Calculated properties

CsK$_{2}$NpO$_{5}$ [No. 71]
functional: r²SCAN
nearest neighbours (Np–O): 1.94 Å
nearest neighbours (K–O): 2.70 Å
nearest neighbours (Cs–O): 3.23 Å

C14H15N3 [Cc]
functional: r2SCAN+rVV10
nearest neighbours (H–N): 1.01 Å
nearest neighbours (C–H): 1.08 Å
nearest neighbours (C–N): 1.31 Å

Br$_{6}$NpPd [No. 12]
functional: r2SCAN+rVV10
nearest neighbours (Pd–Br): 2.48 Å
nearest neighbours (Np–Br): 2.68 Å

Au$_{4}$Si [No. 20]
functional: r²SCAN
nearest neighbours (Au–Si): 2.47 Å

AlNb$_{2}$Zn$_{2}$ [No. 65]
functional: r²SCAN
nearest neighbours (Zn–Zn): 2.46 Å
nearest neighbours (Zn–Al): 2.58 Å
nearest neighbours (Nb–Nb): 2.72 Å

γ-CaCl$_{2}$·4H$_{2}$O
functional: r2SCAN+rVV10
nearest neighbours (O–H): 0.97 Å
nearest neighbours (H–Cl): 2.18 Å
nearest neighbours (Ca–O): 2.32 Å

Cu$_{2}$In$_{2}$PdPtZr$_{2}$ [No. 115]
functional: r²SCAN
nearest neighbours (Cu–In): 2.80 Å
nearest neighbours (Pd–In): 2.80 Å
nearest neighbours (Zr–Cu): 2.80 Å
nearest neighbours (Zr–Pt): 2.80 Å

Al$_{2}$NNiTi$_{3}$ [No. 227]
functional: r²SCAN
nearest neighbours (Ti–N): 2.11 Å
nearest neighbours (Ni–Al): 2.44 Å

Br$_{5}$CdKTl$_{2}$ [No. 36]
functional: r2SCAN+rVV10
nearest neighbours (Cd–Br): 2.75 Å
nearest neighbours (K–Br): 3.05 Å
nearest neighbours (Tl–Br): 3.22 Å

Ce$_{2}$PbRu$_{2}$ [No. 65]
functional: r²SCAN
nearest neighbours (Ce–Ru): 2.71 Å
nearest neighbours (Ru–Pb): 2.80 Å

NSnSr$_{2}$ [No. 63]
functional: r2SCAN+rVV10
nearest neighbours (Sr–N): 2.54 Å
nearest neighbours (Sn–Sn): 3.08 Å

AlH$_{2}$P$_{3}$O$_{10}$·2H$_{2}$O [No. 13]
functional: r2SCAN+rVV10
nearest neighbours (H–O): 0.97 Å
nearest neighbours (P–O): 1.49 Å
nearest neighbours (Al–O): 1.86 Å